Computed values

The reaction [C6H15O3Si]* + Ru(chd)(CO)3 → [C6H15O3Si]Ru(chd)(CO)2* + CO (Ru(chd)(CO)3 = tricarbonyl(1,3-cyclohexadiene)ruthenium) at a full inhibitor layer of trimethoxy(propyl)silane (bound by Si(nPr)(OMe)3 → SiC6H15O3* + ½ H2; 1.9 per nm²) on bare (0001) face of ruthenium (slab cell with a surface area of 1.57 nm²) was studied in r²SCAN+rVV10, where its reacting Ru-O distance at the transition state equals 2.88 Å and its reacting Ru-C distance at the transition state equals 3.29 Å.
Within B3LYP-D4/C-PCM, the second transition state in the aqueous cleavage of the Si-N bond of Si(NH2)3-N(SiH3)2 (a cluster model of silicon nitride) by H3PO4 with H3O⁺ (3 further explicit waters, etchant at 1 mol/L, its parts already together, associative path; at this point: H transfer) is found to have a Si-N distance (bond to the leaving group) of 1.726 Å and a magnitude of the imaginary frequency of 963 cm-1.
The reaction [CHO2]* + MoO2Cl2 → Cl* + [CHO2]MoO2Cl at a full inhibitor layer of HCOOH (bound by HCOOH + OH* → CHO2* + H2O; 4.1 per nm²) on a-SiO$_2$ with an OH site density of 4.1 sites/nm² (slab cell with a surface area of 1.45 nm²) was studied in r²SCAN+rVV10 (remark: an unconfirmed saddle; one patch of a glass that a learned potential made; the slab has a lower form), where its reacting Mo-O distance at the transition state equals 2.30 Å, its reacting Cl-Si distance at the transition state equals 2.51 Å, its reacting Mo-Cl distance at the transition state equals 2.46 Å and its reacting O-Si distance at the transition state equals 1.77 Å.
Within ωB97X-D3(BJ), gaseous GeMe2(OMe)2 (name: dimethoxydimethylgermane) is found to have a zero-point energy of 4.306 eV.
A Ga atom (bonded to 4 O; 3.24 Å from the defect) at an O vacancy holding one H (charge -1; as H on metal; the missing O was bonded to 2 Ga and 1 Zn; nearest metals Zn at 1.6 Å, Ga at 1.8 Å, Ga at 1.9 Å, Zn at 3.2 Å and In at 3.3 Å) in amorphous form of InGaZnO$_4$ was studied in LAK on r²SCAN geometries (remark: such values missed their lab check; a learned potential made the glass; it may ionize in a larger cell; metals trap two of the electrons, and in HSE06 such forms are almost never as stable as charge +1), where its quadrupole coupling C_Q of ⁷¹Ga equals 20.0 MHz.
Within rev-vdW-DF2, the reaction CH3CH2CH2CH2* → CH3CH2CHCH2* + H* on Mo(110) is found to have a C-H distance in the transition state (breaking bond) of 1.62 Å, a magnitude of the transition state's imaginary frequency (rigid slab) of 873 cm-1, a net Bader charge on the adsorbate in the transition state of -0.66 e and a zero-point correction to the forward barrier of -0.14 eV.
Within transition-state theory on HSE06-D3(BJ)//r²SCAN+rVV10, the reaction O-H* + MoO2Cl2 → O-MoO2Cl* + HCl at a full inhibitor layer of trimethoxy(propyl)silane (bound by Si(nPr)(OMe)3 + H* → SiC5H13O2* + CH4O; 2.3 per nm²) on hydroxylated monoclinic ZrO$_2$(-111) with 4.5 bridging OH nm⁻² (A = 1.33 nm², P = 10 Pa) (remark: not checked against measurements; no saddle was found; the products lie above the transition state; with estimated vibrations) is found to have a log10 of the reaction probability per collision (400 °C) of -8.0.
Substitutional As on the Si site at the 30° Shockley partial dislocation in Si in #227 (Burgers vector 1/6⟨112⟩, line along ⟨110⟩, glide plane (111), core structure: glide set, with its core atoms paired along the line, one defect per 15.4 Å of line) was studied in dielectric-dependent r²SCAN hybrid on r²SCAN geometries (remark: the same calculation in r2SCAN missed its lab check), where its binding energy to the dislocation (positive if they attract, charge +1) equals 0.12 eV.
gaseous nBu (name: butyl radical) was studied in ωB97M-V//ωB97X-D3(BJ), where its change in the cation's energy on relaxing from the neutral's geometry (the cation is rearranged) equals -1.23 eV.
solid Ga(C8H20N3)Cl2 (C8H20N3 has SMILES CN(C)CC[N-]CCN(C)C) (molecular crystal, space group P21/c, 4 formula units per primitive cell, an ordered model of a disordered crystal) was studied in r²SCAN+rVV10//rev-vdW-DF2 (remark: the same calculation in rev-vdW-DF2 missed its lab check on differences between like compounds), where its static sublimation energy (no vibrations) equals 109.0 kJ/mol and its sublimation enthalpy at 298 K (estimated as the static energy minus 2RT) equals 104.1 kJ/mol.
Within DD-r²SCAN, the Ga$_{\mathrm{Al}}$ defect in α-Al$_2$O$_3$ in #167 (ground-state configuration in each charge state) (remark: not checked against measurements) is found to have a relaxation volume (charge 0) of 2.7 Å³, a slope of the formation energy with tensile biaxial strain in the (001) plane (charge 0) of -81 meV/% and a slope of the formation energy with tensile strain under uniaxial stress along [100] (charge 0) of -29 meV/%.
the gas-phase formation of Sc(OOH)Cl₂ and HCl from ScCl₃ and H₂O₂ by protonolysis was studied in r²SCAN-D4//ωB97X-D3(BJ) (remark: the same calculation in ωB97M-V missed its lab check on transition metals' reaction enthalpies), where its reaction enthalpy at 298 K equals -21.4 kJ/mol.
the second transition state in the aqueous cleavage of the Si-Si bond of Si(SiH3)(OH)2-SiH3 (a cluster model of silicon) by NH2O⁻ (3 further explicit waters, etchant at 1 mol/L, associative path; at this point: Si-Si breaks) was studied in B3LYP-D4/C-PCM, where its Si-Si distance (bond to the leaving group) equals 3.155 Å and its magnitude of the imaginary frequency equals 61 cm-1.
SiI2N(CH3)2 adsorbed on Si-terminated C54-TiSi2(111) was studied in rev-vdW-DF2, where its shortest bond from adsorbate N to surface Si equals 1.99 Å, its shortest bond from adsorbate Si to surface Ti equals 2.55 Å, its shortest bond from adsorbate Si to surface Si equals 2.77 Å, its C-N bond length within the adsorbate equals 1.48 Å, its N-Si bond length within the adsorbate equals 1.94 Å and its longest Si-I bond length within the adsorbate equals 2.56 Å.
Within r²SCAN+rVV10, cluster of 2 W atoms on Pt(111) (most stable isomer lying flat on the surface) (remark: the program warned about an electronic state) is found to have a shortest W-W distance within the cluster of 2.32 Å, a shortest distance to a surface Pt atom of 2.38 Å, a net Bader charge on the cluster of 1.50 e, a net Hirshfeld spin moment on the cluster of 0.0 μB and an adhesion energy against the free cluster frozen in this shape (positive if bound) of 9.07 eV.
Within DFT-PBEsol, polar orthorhombic (Pca21) HfO2 with Y on 6.25% of the cation sites and Ta on 6.25% of the cation sites ((001) film at 0% biaxial strain, one quasi-random Hf28Y2Ta2O64 cell, single domain, axis 1 the long one and 3 along the polarization as counted from fluorite) (remark: not checked against measurements) is found to have a piezoelectric constant e33 of -1.36 C/m², a piezoelectric constant e31 of -1.59 C/m², a piezoelectric constant e32 of -1.40 C/m², a piezoelectric constant e15 of -0.22 C/m² and a piezoelectric constant e24 of 0.71 C/m².
Within rev-vdW-DF2//r²SCAN+rVV10, the reaction Hf(NEtMe)4 → C12H31HfN4* + H* (by C-H scission; Hf(NEtMe)4 = tetrakis(ethylmethylamido)hafnium) at a full inhibitor layer of ethanol (bound by EtOH → C2H5O* + ½ H2; 4.7 per nm²) on bare (111) face of copper (slab cell with a surface area of 1.48 nm²) (remark: not checked against measurements; the inhibitors move aside, over an unknown barrier) is found to have a reaction energy (from the separated reactants to the adsorbed products) of 0.67 eV.
Within LAK on r²SCAN geometries, an O atom (neighbours Ga at 1.88 Å (which has 4 O), Zn at 1.95 Å (4 O), Zn at 2.13 Å (5 O), Zn at 2.25 Å (5 O); 2.31 Å from the defect) at interstitial H (charge 0; as H on metal; nearest metals Zn at 1.7 Å, Ga at 2.8 Å, Ga at 2.8 Å, Zn at 3.0 Å and Zn at 3.1 Å) in amorphous In-Ga-Zn oxide (In:Ga:Zn = 1:3:2) (remark: a learned potential made the glass; the structure isn't a minimum in HSE06; this form is never the stable one in HSE06) is found to have an isotropic ¹⁷O hyperfine coupling of -64.0 MHz, a principal ¹⁷O hyperfine value (smallest in size) of -36.0 MHz, a principal ¹⁷O hyperfine value (middle in size) of -36.0 MHz and a principal ¹⁷O hyperfine value (largest in size) of -119 MHz.
the gas-phase dissociation Si(NMe2)2(NEtMe)⁺ → Si(NMe2)(NEtMe)⁺ + NMe2 was studied in ωB97M-V//ωB97X-D3(BJ) (remark: not checked against measurements), where its dissociation energy at 0 K equals 4.58 eV.
Within ωB97M-V//r²SCAN+rVV10, aniline adsorbed on amorphous Si$_3$N$_4$ with 4.3 × 10¹⁴ F/cm² and 4.3 × 10¹⁴ NH/cm² (slab cell with a surface area of 1.16 nm²) (remark: not checked against measurements; one patch of a glass that a learned potential made; the slab has a lower form) is found to have a molecular adsorption energy (negative if bound) of -0.98 eV.
Within scalar-relativistic r²SCAN, a single gas-phase pair of neutral B and Y atoms (lowest-energy electronic state found) is found to have a highest occupied orbital energy (0.4 Å apart) of -3.81 eV, a highest occupied orbital energy (0.45 Å apart) of -3.81 eV, a highest occupied orbital energy (0.5 Å apart) of -3.92 eV, a highest occupied orbital energy (0.6 Å apart) of -4.52 eV, a highest occupied orbital energy (0.7 Å apart) of -5.21 eV and a highest occupied orbital energy (0.8 Å apart) of -5.41 eV.
The reaction In* + 3 HCl(g) + pyridine(g) → In vacancy holding 3 H + InCl3(py)(g) (py = pyridine) at a top In atom (originally bonded to 5 O) on clean (111) surface of bixbyite In$_2$O$_3$ (A = 1.78 nm² per surface cell) was studied in RPBE//r²SCAN+rVV10 (remark: not checked against measurements; the last uptake includes an O atom's return to its site), where its overall reaction energy per atom removed equals -2.51 eV.
Within DFT-r2SCAN, the L12 Al3Sc(111) / 7 atomic planes of Ta-terminated rock-salt TaN(111) / L12 Al3Sc(111) junction (layers named in order from the bottom, domain matching 4:13:4 in surface cells, strain within 2.1%, close-packed rows offset in azimuth by 14° then 14° relative to the preceding layer, one lead twinned relative to the other) (remark: an idealized interface) is found to have an interlayer spacing (between the lower Al3Sc and the TaN) of 2.40 Å, a shortest Al-N distance (between the lower Al3Sc and the TaN) of 3.56 Å, a shortest Al-Ta distance (between the lower Al3Sc and the TaN) of 2.64 Å, a shortest Sc-N distance (between the lower Al3Sc and the TaN) of 3.79 Å and a shortest Sc-Ta distance (between the lower Al3Sc and the TaN) of 2.85 Å.
An ordered monolayer of the amine C8H19N (R-NH2 → RNH2*, R = octyl) on bare monoclinic HfO2(001) was studied in rev-vdW-DF2 (remark: not checked against measurements; a small difference, which magnifies errors; at one density or more, includes a rearrangement of the surface), where its reaction energy per added molecule (on going from 2.53 to 3.79 per nm², negative if favourable) equals -1.8 eV.
planar-constrained hexagonal h-GaN with 25% of the cations replaced by Sc (ε$_{xx}$ = ε$_{yy}$ = +3% referred to the wurtzite phase's (0001) plane, one SQS realization, Ga$_{36}$Sc$_{12}$N$_{48}$) was studied in DFT (LDA) (remark: the same calculation in HSE06 missed its lab check), where its calculated band gap (counting any defect levels) equals 1.9 eV.
Within DD-PBE0, molecular O$_2$ trapped interstitially in an amorphous In/Ga/Zn oxide, In:Ga:Zn = 3:1:2 (at a site beside a void where it rests at charge 0 as a triplet O2 molecule, with O bonded to Zn at 2.48 Å, and O bonded to In at 2.46 Å, Fermi level at the conduction band minimum, against O2 gas) (remark: a learned potential made the glass; not checked against measurements, and a related check on crystals missed; without dispersion; one site in one model) is found to have a formation energy (charge 0) of 1.88 eV, a formation energy (charge -1) of 0.71 eV and a formation energy (charge -2) of -0.20 eV.
Within DFT-r2SCAN, GaAs in F-43m (in shear on (001) along [100], other stresses relaxed) is found to have a volume change (at 35% shear strain) of -1.7 %.
A top Ga atom (originally bonded to 3 F and 2 O) carrying 2 HCOO (the surface has 2 F fewer) on F-terminated β-Ga$_2$O$_3$(010) (11.6 F/nm²) (A = 1.37 nm² per surface cell) was studied in r²SCAN+rVV10 (remark: the surface is metastable, as it has a lower form), where its Bader charge of the Ga atom equals 2.11 e, its total Bader charge of the ligands equals -1.25 e, its outward displacement of the Ga atom equals 0.17 Å, its length of the Ga atom's shortest bond to the surface equals 1.87 Å and its number of the Ga atom's remaining bonds to the surface equals 4.
SiHF$_3$* → SiHF$_2$* + F* on Rh(111) was studied in rev-vdW-DF2 (remark: this method missed its lab check; it probably has a faster way to split; DFT didn't follow the whole path), where its activation barrier from the adsorbed reactant equals 0.86 eV and its energy of the transition state relative to the gas-phase reactant equals 0.65 eV.
the aqueous-phase reaction between NH$_2$OH and Si(OH)$_3$(N(SiH$_3$)$_2$) producing Si(OH)$_3$(ONH$_2$) and SiH$_3$(NHSiH$_3$) (undissociated solutes at 1 mol L⁻¹ in pure water, no explicit solvent molecules) was studied in DLPNO-CCSD(T)/CBS//B3LYP-D4 plus ωB97M-V/SMD solvation (remark: checked against only a few measurements), where its Gibbs energy of reaction at 25 °C equals -26.5 kJ/mol.
Within CCSD(T)//PBE0-D3(BJ), the gas-phase reaction HfCl3(NHiPr) → HfCl3(NH2) + propene (remark: not checked against measurements) is found to have an activation enthalpy at 298 K (one step) of 295.1 kJ/mol.
The (Ge$_{\mathrm{Ga}}$ + Li$_{\mathrm{Ga}}$) complex in alpha-GaN (charge -1, Cs symmetry, local vibrational mode: the 3rd highest of 8, in a phonon gap) was studied in PBEsol at r²SCAN's lattice (remark: its lab check passed, but had no case like this), where its harmonic wavenumber equals 506 cm-1.